Computed values

Ga4P3As (P-4m2), Al substituting for Ga (next to 2 As and 2 P), 1 in 16 | PBE (remark: doubtful: it includes the strain energy of another functional's geometry) | energy of substitution: -0.43 eV
orthorhombic ordered Cs0.5Rb0.5O (Imm2, No. 44), (100) face, t_film = 4.2 Å | PBEsol | mean nearest-neighbor separation: 2.081 angstrom | geometric slab thickness excluding atomic radii: 2.657 angstrom | minimum nearest-neighbour distance: 1.502 angstrom